Computed values

interstitial H in amorphous Sn-Zn oxide (Sn:Zn = 2:1), charge -1, with H bonded to Sn at 1.74 Å, Zn at 2.03 Å, and 2.40 Å from the nearest O by r²SCAN (remark: a learned potential made the glass; this method's wavenumbers just missed their lab check) => highest harmonic wavenumber of H 1764 cm-1, Bader charge of H -0.40 e